Computed values

- (101) surface of α-cristobalite SiO2 with 4.9 Q³ silanols/nm², band of the O-H stretch of weakly hydrogen-bonded OH bonded to Si (the lower in wavenumber of 2 such; 2 modes per cell) at the reacting site before the step Ru(chd)(CO)3 → Ru(chd)(CO)2* + CO (chd = 1,3-cyclohexadiene), 1.6 nm² cell: r²SCAN+rVV10 (remark: such values missed their lab check in r2SCAN+rVV10; rough for a hydrogen-bonded group) anharmonic wavenumber (Morse estimate) 3499 cm-1
- β-Si3N4(0001) with 6.0 NH2 and 6.0 NH per nm², band of the antisymmetric N-H stretch of weakly hydrogen-bonded NH2 bonded to Si (one mode per cell) at the reacting site before the step N-H* + SiCl4 → N-SiCl3* + HCl, 1.5 nm² cell: r²SCAN+rVV10 (remark: such values missed their lab check in r2SCAN+rVV10; rough for a hydrogen-bonded group) anharmonic wavenumber (Morse estimate) 3442 cm-1